Calculated properties

tetragonal Ba2Ga4InZn3 (space group P-4m2) by r²SCAN → stiffness matrix element C11 94.3 GPa, stiffness matrix element C12 19.9 GPa, stiffness matrix element C13 38.9 GPa, stiffness matrix element C33 84.1 GPa, stiffness matrix element C44 44.9 GPa, stiffness matrix element C66 30.7 GPa
monoclinic Ag5Al2 (space group C2/m) by r²SCAN → stiffness matrix element C44 49.7 GPa, stiffness matrix element C55 25.1 GPa, stiffness matrix element C66 48.9 GPa, stiffness matrix element C15 -24.5 GPa, stiffness matrix element C25 6.3 GPa, stiffness matrix element C35 16.8 GPa
hexagonal Ba3MgO9Pt2 (space group P6_3/mmc) by r²SCAN → stiffness matrix element C11 198 GPa, stiffness matrix element C12 73.2 GPa, stiffness matrix element C13 68.6 GPa, stiffness matrix element C33 209 GPa, stiffness matrix element C44 32.9 GPa
tetragonal Al4C4Th (space group I4/m) by r²SCAN → stiffness matrix element C11 330 GPa, stiffness matrix element C12 91.9 GPa, stiffness matrix element C13 76.9 GPa, stiffness matrix element C33 399 GPa, stiffness matrix element C44 102 GPa, stiffness matrix element C66 99.9 GPa